DFT results

According to SOGGA, FePTa4 in P4/mcc (under biaxial strain of +1.2% in the (001) plane) has an optical reflectance for 589 nm light of 56.61 %, a real part of the complex refractive index at 589 nm of 4.471, a k at 589 nm of 3.360, a real part of the complex refractive index at 193 nm of 1.930 and a k at 193 nm of 2.680.